Calculated properties

- a-SiO2 (normal density, bond-switching model), one Xe atom, at one cell's lowest site, centred 3.22 Å from the nearest atom of the undisturbed glass, closest contact Xe to O 3.30 Å: r2SCAN on r2SCAN+rVV10 geometries (remark: not checked against measurements; the glass is a bond-switching model) gas insertion energy E_ins (w.r.t. the free gas, negative for binding) 0.11 eV
- additional tungsten atom in the amorphous GeS2 matrix, charge +1, Fermi level at mid-gap, mean over cells' lowest sites: HSE06 on r2SCAN geometries (remark: not checked against measurements; a learned potential made the glass; charge or spin leaves the guest in some cells; the guest binds to a flaw of the glass in some cells; an electronic state is unsure) solution energy referenced to the isolated W atom -7.81 eV
- Ni3Si (trinickel silicide) (Pm-3m, No. 221), beryllium at an interstitial site: PBEsol on r2SCAN geometries (remark: not checked against measurements) E_sol(Be) vs. bulk Be 2.30 eV
- a-GeSe2, one HCl molecule, at one cell's lowest site, centred 3.3 Å from the nearest atom of the undisturbed glass, closest contact H to Se 2.26 Å: r2SCAN on r2SCAN+rVV10 geometries (remark: not checked against measurements; a learned potential made the glass) gas insertion energy E_ins (w.r.t. the free gas, negative for binding) -0.22 eV
- extra Zn atom in borophosphosilicate glass with 3 B and 2 P per 14 Si, charge +1, Fermi level at mid-gap, mean over cells' lowest sites: DFT (r2SCAN) (remark: not checked against measurements; the glass is a bond-switching model) incorporation energy with respect to bulk Zn 1.34 eV, solution energy referenced to the isolated Zn atom -0.14 eV
- TaN (P-62m), Cu on Ta's site, the lowest of the inequivalent sites: PBEsol on r2SCAN geometries (remark: not checked against measurements; may not be converged with the cell's size) defect formation energy of dissolved Cu, chemical potentials fixed by bulk Cu and bulk Ta 3.40 eV
- W2C (P-31m), interstitial N, most stable site, N taken from NH3 with release of H2: PBEsol on rescaled r2SCAN geometries (remark: not checked against measurements; the lowest interstitial has a host atom off its site, which may take a high barrier to reach; in the undisturbed crystal it would dissolve less, bind to vacancies more strongly and perhaps move faster) solution energy without ZPE correction 1.83 eV, ΔE_sol (with r2SCAN ZPE correction) 1.42 eV
- IrSi (iridium monosilicide) (Pnma, No. 62), gold on the silicon site, rich limits set by the pure elements or spontaneous vacancies, ignoring other compounds: optB86b-vdW on r2SCAN geometries (remark: not checked against measurements) heat of solution of bulk gold at the Ir-rich limit 1.91 eV, heat of solution of bulk gold at the Si-rich limit 3.20 eV
- RuSi (Pm-3m), V on Si's site, rich limits set by the pure elements or spontaneous vacancies, ignoring other compounds: optB86b-vdW on r2SCAN geometries (remark: not checked against measurements; the lone guest isn't fully relaxed; a moment differs between the k-meshes) heat of solution of bulk vanadium at the Ru-rich limit -0.07 eV, heat of solution of bulk vanadium at the Si-rich limit 0.53 eV
- CoSi (P213), Br trapped at a vacancy of Co, Br next to 7 Si and 6 Co, including the vacancy's formation, Br taken from Br2 gas, removed Co referred to the pure element: DFT (r2SCAN) (remark: not checked against measurements) solution energy without ZPE correction 8.26 eV, heat of solution with zero-point correction 8.28 eV
- additional molybdenum atom in the amorphous TeO2 matrix, charge 0, mean over cells' lowest sites: HSE06 on r2SCAN geometries (remark: not checked against measurements; a learned potential made the glass) solution energy referenced to the isolated Mo atom -6.60 eV
- RhAl (rhodium aluminide) (Pm-3m, No. 221), calcium on the rhodium site: PBEsol on r2SCAN geometries (remark: not checked against measurements; may not be converged with the cell's size) defect formation energy of dissolved Ca, chemical potentials fixed by bulk Ca and bulk Rh 4.01 eV
- TiSi2 (titanium disilicide) (Cmcm, No. 63), chromium on the silicon site, the lowest of the inequivalent sites: PBEsol on r2SCAN geometries (remark: not checked against measurements) defect formation energy of dissolved Cr, chemical potentials fixed by bulk Cr and bulk Si 1.48 eV
- additional antimony atom in the amorphous AlN matrix, charge +2, Fermi level at mid-gap, mean over cells' lowest sites: PBEsol on r2SCAN geometries (remark: not checked against measurements; a learned potential made the glass; the glass settled further in some cells) incorporation energy with respect to bulk Sb 2.89 eV, solution energy referenced to the isolated Sb atom -0.21 eV
- IrO2 (iridium oxide) (P42/mnm, No. 136), nitrogen at an interstitial site, most stable site, N takes a site of O and pushes that atom out, N next to 1 O, host O displaced off the lattice sites, N taken from N2 gas: r2SCAN+rVV10 on rescaled r2SCAN geometries (remark: not checked against measurements) solution energy without ZPE correction 3.90 eV, ΔE_sol (with r2SCAN ZPE correction) 3.96 eV
- additional potassium atom in the amorphous HfAl2O5 matrix, charge +1, Fermi level at mid-gap, mean over cells' lowest sites: HSE06 on r2SCAN geometries (remark: not checked against measurements; a learned potential made the glass; the glass settled further in some cells) solution energy referenced to the isolated K atom -2.09 eV
- NiSi (nickel monosilicide) (Pnma, No. 62), bound Br–vacancy pair, with the vacancy on the Ni site,, Br next to 5 Ni and 3 Si, one Si atom moved from its own site to a site of Ni, including the vacancy's formation, Br taken from HBr with release of H2, removed Ni referred to the pure element: DFT (r2SCAN) (remark: not checked against measurements) solution energy without ZPE correction 6.09 eV, heat of solution with zero-point correction 6.10 eV
- single Ta impurity atom in fluorosilicate glass (FSG) (SiOF) with 7% F, charge 0, mean over cells' lowest sites: PBEsol on r2SCAN geometries (remark: not checked against measurements; the glass is a bond-switching model) incorporation energy with respect to bulk Ta 3.94 eV, solution energy referenced to the isolated Ta atom -4.99 eV
- a-As2Se3, one CO2 molecule, at one cell's lowest site, centred 2.81 Å from the nearest atom of the undisturbed glass, closest contact O to As 3.11 Å: PBE0-D3(BJ) on r2SCAN+rVV10 geometries (remark: not checked against measurements; a learned potential made the glass) gas insertion energy E_ins (w.r.t. the free gas, negative for binding) -0.28 eV
- PtAl2 (platinum dialuminide) (Fm-3m, No. 225), germanium on the platinum site, rich limits set by the pure elements or spontaneous vacancies, ignoring other compounds: DFT (r2SCAN) (remark: not checked against measurements) heat of solution of bulk germanium at the Pt-rich limit 2.06 eV, heat of solution of bulk germanium at the Al-rich limit -0.84 eV
- ZrC (zirconium carbide) (Fm-3m, No. 225), indium on the carbon site: PBEsol on r2SCAN geometries (remark: not checked against measurements) In impurity formation energy, referenced to bulk In and diamond 5.39 eV
- additional yttrium atom in the amorphous Ta3N5 matrix, charge +3, Fermi level at mid-gap, mean over cells' lowest sites: PBEsol on r2SCAN geometries (remark: not checked against measurements; a learned potential made the glass) incorporation energy with respect to bulk Y -6.14 eV, solution energy referenced to the isolated Y atom -10.75 eV
- an extra Ir atom in silicon-rich hydrogenated amorphous silicon nitride (SiN:H) with 13% H, charge +3, Fermi level at mid-gap, mean over cells' lowest sites: PBEsol on r2SCAN geometries (remark: not checked against measurements; the glass is a bond-switching model; this method may prefer other sites) incorporation energy with respect to bulk Ir 3.44 eV, solution energy referenced to the isolated Ir atom -4.94 eV
- Nb4N3 (I4/mmm, No. 139), hafnium on the niobium site, the lowest of the inequivalent sites, rich limits set by the pure elements or spontaneous vacancies, ignoring other compounds: RPBE on r2SCAN geometries (remark: not checked against measurements) heat of solution of bulk hafnium at the Nb-rich limit -1.07 eV, heat of solution of bulk hafnium at the N-rich limit -2.44 eV